tetragonal ordered Sn0.8Ge0.2Te in No. 79, (100) slab, 14.7 Å thick by LDA => electron affinity (EA) 4.06 eV
monoclinic Rb2PbSnGeSe4 in No. 8 by GGA-PBEsol (remark: doubtful: two programs disagree under PBEsol) => directionally averaged hole effective mass (harmonic mean) 0.334 m₀
KGeF2Cl in P21/m, (010) surface, 8.8 Å film by HSE06 => mean NN distance 2.101 Å, separation of the film's two opposite outermost atomic planes 8.668 Å, minimum distance between any two atoms 1.811 Å
Ni3Cu5In4 in P-3m1, (10-10) surface, 7.4 Å film by HSE06 => density of states N(E) averaged over approximately EF ± 0.2 eV 0.389 states/eV per atom
rhombohedral AuAg3In in No. 160, Pb at the In position (Pb_In), on 1 of 7 sublattice sites by GGA-PBEsol => density of states N(E) averaged over approximately EF ± 0.4 eV 0.301 states/eV per atom
rhombohedral MgCN2 in No. 166, (10-10) slab, 5.6 Å thick by GGA-PBEsol (remark: doubtful: the cells may differ in a second way, such as a distortion that only some of them made, so their differences needn't come from the stated change) => surface energy 1.12 J m⁻²
orthorhombic Mg2CdS2Se in No. 36 by r²SCAN => electron effective mass 0.24 m₀
cubic La2ZnGe in No. 225, neutral La-site vacancy (V_La), 32-atom supercell, referenced to the pure elements by vdW-DF2 (remark: doubtful: it includes the strain energy of another functional's geometry) => energy of formation 0.59 eV
Cs2CuAuCl2Br4 in I4/mmm, (100) surface, 14.9 Å film by HSEsol (remark: doubtful: it includes the strain energy of another functional's geometry) => surface energy 0.12 J m⁻²
In10Sn4Bi in I4/m, neutral Bi interstitial, 30-atom cell by HSE06 => density of states N(E) averaged over approximately EF ± 0.4 eV 0.426 states/eV per atom
orthorhombic MgScInS4 in No. 74, Cr at the Sc position (Cr_Sc), on 1 of 4 sublattice sites by GGA-PBEsol => net spin magnetisation per cell 3 μB, max. atomic spin moment ms 2.717 μB
cubic Ti3Pt in No. 223, Ge at the Ti position (Ge_Ti), on 1 of 24 sublattice sites by r²SCAN => density of states N(E) averaged over approximately EF ± 0.4 eV 1.074 states/eV per atom